Computed values

When an ordered monolayer of the thiol C12H26S (R-SH → RS* + ½ H2, R = dodecyl) on Mo(110) (clean surface) is calculated with BEEF-vdW on rev-vdW-DF2 geometries (remark: this kind of calculation missed its lab check), the grafting density giving the lowest per-molecule energy (of 3.58, 4.09 and 4.77) is 3.58 molecules/nm².
We ran ωB97M-V//ωB97X-D3(BJ) on the gas-phase dissociation Zn(NHtBu)2 → Zn(NHtBu) + NHtBu (remark: not checked against measurements) and found that its D_0 is 3.44 eV.
When a substitutional Pb impurity at the Hf site in monoclinic hafnia (space group P2$_{1}$/c) (in the q = 0 charge state) is calculated with r2SCAN meta-GGA, the average Bader charge of 2 O atoms 2.1 Å from the defect center is -1.23 e, the average Bader charge of 3 O atoms 2.2 Å from the defect center is -1.27 e, the Bader charge of one O atom 2.3 Å from the defect center is -1.30 e, the Bader charge of one O atom 2.4 Å from the defect center is -1.31 e, the Bader charge of one Hf atom 3.3 Å from the defect center is 2.65 e and the average Bader charge of 5 Hf atoms 3.5 Å from the defect center is 2.65 e.
When a regular Si-N bond near the interface of nitrided SiO2 on Si(001) (1.5 Å into the amorphous SiO2 from interface 1, total charge 0, reaction: Si-N + H2 → Si-H + H-N) is calculated with HISS (remark: one path at one site in one model; may include a change elsewhere in the stack; the reactants have a lower arrangement; not checked against measurements), the activation energy of the forward reaction is 2.15 eV and the reaction energy ΔE$_{r}$ (E$_{FS}$ − E$_{IS}$) is 0.00 eV.
When the gas-phase reaction MoHCp(CO)3 → MoHCp(CO)2 + CO is calculated with a collision-limit estimate on ωB97M-V//PBE0-D3(BJ) with Lindemann falloff (remark: not checked against measurements; a ground state's spin is unsure), the log10 of the upper-bound rate coefficient in s⁻¹ (300 °C, 100 Pa N$_{2}$ buffer gas) is -0.5.
When an O atom (in ClMoO2; bonded to Mo, and to Ru of the surface) of the adsorbed product of the step MoO2Cl2 → MoO2Cl* + Cl* on Ru(0001) slab with an ordered (2×2) overlayer of O adatoms in threefold hcp positions (¼ monolayer) (areal coverage of 0.99 per square nanometer) is calculated with PBEsol ΔSCF on r²SCAN+rVV10 geometries (remark: its lab check passed, but had no case like this; the product may have lower forms), the O 1s binding energy (referenced to the Fermi level, calibrated to one measured line) is 530.34 eV.
When the reaction O-H* + RuO4 → O-RuO3(OH)* at a full inhibitor layer of methanesulfonic acid (bound by MeSO3H + OH* → CH3SO3* + H2O; 3.4 per nm²) on amorphous SiO$_{2}$ film surface with an areal OH density of 4.1/nm² (A = 1.45 nm², P = 10 Pa) is calculated with transition-state theory on optB88-vdW//r²SCAN+rVV10 (remark: not checked against measurements; one patch of a glass that a learned potential made; the slab has a lower form; with estimated vibrations), the log k (base 10, k in s⁻¹) for the surface reaction from the adsorbed state at 250 °C is -6.1.
When the H–vacancy complex in Cu (copper) (space group Fm-3m) is calculated with PBEsol on rescaled r²SCAN geometries (remark: not checked against measurements), the log10 of the vacancy concentration per host atom required to trap 50% of the H at 100 °C is -4.4, the log10 of the vacancy concentration per host atom required to trap 50% of the H at 400 °C is -2.8 and the log10 of the vacancy concentration per host atom required to trap 50% of the H at 800 °C is -2.1.
When the gas-phase reaction MoCl5 + HF → MoFCl4 + HCl is calculated with transition-state theory on CCSD(T)//PBE0-D3(BJ) (remark: not checked against measurements; the barrier from the reactants' complex may be much higher), the base-10 logarithm of the per-molecule reaction rate in s⁻¹ at 200 °C and p(co-reactant) = 100 Pa is -0.3, the base-10 logarithm of the per-molecule reaction rate in s⁻¹ at 300 °C and p(co-reactant) = 100 Pa is 0.3 and the base-10 logarithm of the per-molecule reaction rate in s⁻¹ at 400 °C and p(co-reactant) = 100 Pa is 0.7.
We ran r²SCAN+rVV10 on the reaction Al-O + H2O → Al-OH + H-O of one molecule with one Al-O bond in Zr$_{2}$Al$_{2}$O$_{7}$ glass (at one typical 1.81 Å bond of the attacked AlO5 unit, leaving O shared by 1 Al and 2 Zr, its other bonds at 112° and 133° to this one) (remark: barely checked against measurements; a learned potential made the glass; other bonds change too; probably about 0.2 eV too low, to judge by coupled cluster on molecules; the search is unsure in glasses with a metal; the attacked bond doesn't fully break; a higher saddle may lie on the way) and found that its E(TS) − E(free molecule) − E(empty glass) is 1.09 eV.
We ran r2SCAN meta-GGA on a Ga atom (bonded to 5 O; 3.08 Å from the defect) at interstitial H (charge -1; as a hydroxyl; nearest metals Ga at 2.3 Å, Zn at 2.8 Å, Ga at 3.0 Å, Ga at 3.1 Å and Ga at 3.1 Å) in amorphous Ga-Zn oxide (Ga:Zn = 5:1) (remark: such values missed their lab check; a learned potential made the glass; metals trap two of the electrons, and in HSE06 such forms are almost never as stable as charge +1) and found that its ⁷¹Ga C_Q is 20.5 MHz and its quadrupolar asymmetry parameter η$_{Q}$ is 0.77.
We ran HISS on a Si dangling bond (backed by two N and one O) near the interface of SiO2 on Si3N4 (0.7 Å into the amorphous Si3N4 from interface 2, total charge 0, reaction: Si-H → bare Si + H on a nearby anion) (remark: one path at one site in one model; more than one step, with one saddle converged; not checked against measurements) and found that its activation energy of the forward reaction is 2.77 eV and its energy of the transition state relative to the final state is 1.96 eV.
When the initial uptake of dicarbonyl(methylcyclopentadienyl)(nitrosyl)molybdenum with no inhibitor on bare TiN(100) versus amorphous SiO2 with 4.1 OH per nm² (precursor at 10 Pa) is calculated with transition-state theory on optB88-vdW//r²SCAN+rVV10 (no better than guessing on published processes) (remark: r2SCAN+rVV10 missed its lab check on sticking probabilities; first steps on ideal surfaces, not a film's selectivity; one patch of a glass that a learned potential made; the slab has a lower form; this approach missed its lab check on selectivity; uptake on TiN(100) may be too high), the log₁₀(r(TiN(100))/r(SiO$_{2}$)), T = 250 °C is 9.9 and the log₁₀(r(TiN(100))/r(SiO$_{2}$)), T = 350 °C is 9.1.
When interstitial N in InGaZnO4 (space group P2/m) (Ga and Zn ordered in rows, charge +2, spin 1/2, about Cs symmetry, nucleus: Ga with 5 O at 1.83 to 2.09 Å, 2.47 Å from the atom with the most spin) is calculated with HSE06 hybrid DFT (remark: the isotropic part lacks core polarization), the Fermi contact term for ⁶⁹Ga is -19.2 MHz and the anisotropic part (A∥ − a$_{iso}$)/2 of the ⁶⁹Ga hyperfine interaction is -0.59 MHz.
We ran r2SCAN meta-GGA on O at the (11-21)[1-100] symmetric tilt grain boundary in hcp Ti (one solute atom per 0.74 nm²) (remark: not checked against measurements; the host has moments that may be an artifact) and found that its solute energy at the most stable free-surface site on either side of the fracture, relative to interstitial solution in bulk Ti (negative = segregates) is -0.06 eV.
When the gas-phase dissociation ZnCl(NC4H8)⁻ → Zn(NC4H8)⁻ + Cl (ligand: pyrrolidino) is calculated with ωB97M-V//ωB97X-D3(BJ) (remark: not checked against measurements), the dissociation energy at 0 K is 3.77 eV.